Computed values

With RPBE, we obtain for sigma-9 (221)[1-10] symmetric tilt grain boundary in bcc Mo containing Ag (one solute per 0.89 nm² of boundary area) (remark: only its sign in r2SCAN was checked against measurements) a Rice-Wang ΔW_sep per solute, most favorable free-surface site on either side of the fracture (< 0 embrittling) of -1.54 eV.